Simulation summary

Task: estimate the r2SCAN+rVV10 result for Hf₀.₅Zr₀.₅O₂ + 3.12 at.% Sr (cation basis), orthorhombic Pbca, antipolar, with 1.56% of O sites empty to balance the dopant charge (Zr₁₆Hf₁₅SrO₆₃ SQS supercell, one configuration, matched to the polar phase's (001) plane at +2% biaxial strain, own lowest-energy orientation).
Answer: volume per cation 34.19 Å³ and average in-plane normal stress, (σ_1 + σ_2)/2, tension positive 6.2 GPa

Q: What does HSE06 on r2SCAN geometries give for a Zn atom (bonded to 4 O; 3.33 Å from the defect) at an O vacancy holding one H (charge -1; as H on metal; the missing O was bonded to 1 Ga and 3 Zn; nearest metals Zn at 1.6 Å, Zn at 2.2 Å, Zn at 2.2 Å, Ga at 2.3 Å and Zn at 3.3 Å) in amorphous Ga-Zn oxide (Ga:Zn = 1:5) (remark: such values missed their lab check; a learned potential made the glass; it may ionize in a larger cell; metals trap two of the electrons, and in HSE06 such forms are almost never as stable as charge +1)?
A: The ⁶⁷Zn NMR quadrupolar coupling parameter C_Q is 26.2 MHz.

Q: What does ωB97X-D3(BJ) give for the transition state of the gas-phase protolysis IrF6 + PH3 → Ir(PH2)F5 + HF (quartet path, step 1 of 2)?
A: The hydrogen–fluorine distance for the bond that the reaction forms is 1.02 angstrom and the Mayer bond order for the hydrogen–fluorine bond established in the course of the reaction is 0.69.

Task: estimate the HSE06 result for F on O's site next to La on Hf's site in HfZrO4 (Pc) (polar orthorhombic phase, Hf and Zr in alternate (001) planes, charge +1, spin 1/2, on the O site with 1 Hf and 2 Zr at a mean 2.11 Å, about C1 symmetry, nucleus: O with 1 O at 2.07 Å, 1 Hf at 2.10 Å, 1 Zr at 2.11 Å and 1 La at 2.32 Å, with the most spin) (remark: a lower, rearranged state exists).
Answer: oxygen-17 hyperfine interaction tensor eigenvalue closest to zero 23.8 MHz, ¹⁷O HFC principal value A_ii (second largest in magnitude) 24.8 MHz, ¹⁷O A-tensor eigenvalue of largest magnitude -232 MHz and core-polarization contribution to the ¹⁷O isotropic hyperfine coupling constant 73.4 MHz

Task: estimate the HSE06 result for Ag on Zn's site next to Mg on Zn's site in wurtzite ZnO (P63mc) (charge 0, spin 1/2, about C1 symmetry, nucleus: O with 1 Mg at 1.92 Å, 2 Zn at 1.97 to 1.99 Å and 1 Ag at 2.09 Å, 2.09 Å from the atom with the most spin).
Answer: oxygen-17 hyperfine interaction tensor eigenvalue closest to zero 3.15 MHz, ¹⁷O HFC principal value A_ii (second largest in magnitude) 3.81 MHz, ¹⁷O A-tensor eigenvalue of largest magnitude -69.0 MHz and core-polarization contribution to the ¹⁷O isotropic hyperfine coupling constant 20.2 MHz

Task: estimate the r2SCAN+rVV10 result for a wurtzite Zn₀.₆₇Mg₀.₃₃O(0001) capacitor with N-terminated MoN(0001) electrodes under short-circuit boundary conditions (8-cation-layer monodomain film, minority cations ordered in zigzag chains, sharp interfaces, NiAs-structure MoN electrodes strained to the film lattice) (remark: not checked against measurements; an electrode reconstructed).
Answer: mid-film ε_⊥ (vs. bulk clamped to the film's in-plane lattice) -0.3 %

Q: What does HSE06 on r2SCAN geometries give for an O atom (bonded to 1 In, 1 Ga and 2 Zn; to 1 In, 1 Ga and 1 Zn without the defect; 3.22 Å from the defect) at an O vacancy holding one H (charge -1; as H on metal; the missing O was bonded to 1 In, 1 Ga and 2 Zn; nearest metals Zn at 1.5 Å, Ga at 1.7 Å, Zn at 2.0 Å, In at 2.6 Å and Ga at 3.5 Å) in a-InGaZnO (In:Ga:Zn = 1:3:6) (remark: such values missed their lab check; a learned potential made the glass; metals trap two of the electrons, and in HSE06 such forms are almost never as stable as charge +1)?
A: The ¹⁷O C_Q is 3.48 MHz.

Q: What does optB88-vdW//rev-vdW-DF2 give for Rh(acac)3 adsorbed on Rh(211) precovered with 1.1 acac per nm² (1.78 nm² cell, acac: acetylacetonate) (remark: the same calculation in rev-vdW-DF2 missed its lab check on clean surfaces)?
A: The surface binding energy of the adsorbate, E_b (negative if bound) is -2.95 eV and the change in adsorbate binding energy from the clean surface (positive = weakened, negative = strengthened) is 0.03 eV.

Task: estimate the ωB97M-V//ωB97X-D3(BJ) result for the gas-phase dissociative electron attachment e⁻ + VH(OEt)3 → V(OEt)3 + H⁻ (remark: not checked against measurements).
Answer: thermochemical threshold at 0 K 1.37 eV

Task: estimate the PBEsol ΔSCF on HSE06 geometries result for an O atom (bonded to 2 Si at 1.68 to 1.78 Å and 1 Hf at 2.50 Å; 1.8 Å from the defect's centre; 0.3 Å into the amorphous HfSiO4 from the interface) at a Si dangling bond (backed by two Si and one O) (charge -1; 0.3 Å into the Si from the interface) in a stack of HfSiO₄ layer on the (001) surface of silicon (remark: atoms' shifts narrowly missed their lab check; one small model of the interface).
Answer: O 1s chemical shift from the average binding energy in the bulk-like region of the amorphous HfSiO₄ in the absence of the defect -0.59 eV, ΔE_init(O 1s) relative to the mean binding energy inside defect-free a-HfSiO₄ 0.30 eV and core-hole relaxation contribution to the O 1s chemical shift vs. the defect-free a-HfSiO₄ interior average -0.89 eV

Q: What does r2SCAN give for an O atom (of a hydroxyl; neighbours Zn at 2.04 Å (which has 4 O), Zn at 2.06 Å (4 O), Zn at 2.09 Å (4 O); H at 0.977 Å; 0.98 Å from the defect) at interstitial H (charge -1; as a hydroxyl; nearest metals Zn at 2.4 Å, Zn at 2.4 Å, Zn at 2.5 Å, Zn at 2.6 Å and Zn at 2.6 Å) in indium zinc oxide (amorphous, 1 In per 5 Zn) (remark: such values missed their lab check; a learned potential made the glass; it may ionize in a larger cell; metals trap two of the electrons, and in HSE06 such forms are almost never as stable as charge +1; includes a lasting rearrangement of the glass)?
A: The ¹⁷O C_Q is -6.00 MHz and the quadrupolar asymmetry parameter η_Q is 0.43.

Task: estimate the result of a mean-field microkinetic model on rev-vdW-DF2 (worse than guessing on published processes) for thermal ALD of TiN on N/Ti-terminated TiN(100) from TiCpCl3, then (CH3)2NNH2 (doses: 10 Pa for 2 s then 100 Pa for 10 s, with 5 s purges) (remark: this model missed its lab check; the model lacks some of a nitride's states, so a lack of growth may be false; the model has no sink for the precursor's carbon, so any that stays limits growth; no growth of TiN; that may be false, as this functional puts deposition too far uphill).
Answer: net areal density of N atoms added per cycle at 100 °C 0.00 atoms/nm², net areal density of Ti atoms added per cycle at 100 °C 0.00 atoms/nm², net areal density of N atoms added per cycle at 200 °C 0.00 atoms/nm², net areal density of Ti atoms added per cycle at 200 °C 0.00 atoms/nm², net areal density of N atoms added per cycle at 300 °C 0.00 atoms/nm² and net areal density of Ti atoms added per cycle at 300 °C 0.00 atoms/nm²